DFT results

We ran hybrid DFT (HSE06) on Pt2Ta in Cmcm, No. 63 ([001], [100] shear strain component = +4.5%) and found that its density of states within about 0.2 eV of the Fermi level is 0.280 states/eV per atom, its energy relative to the unstrained cell is 11.34 meV/atom and its shear stress is 4.936 GPa.
We ran r²SCAN+rVV10 on Pd7V in Fm-3m, No. 225 and found that its density of states within about 0.2 eV of the Fermi level is 1.261 states/eV per atom, its spin polarisation near the Fermi level is 44.77 % and its largest spin moment on one atom is 2.124 μB.